Computed values

Within r²SCAN+rVV10, Ba5PbS6 (C2/m) is found to have a single-crystal elastic constant C46 of 13.6 GPa.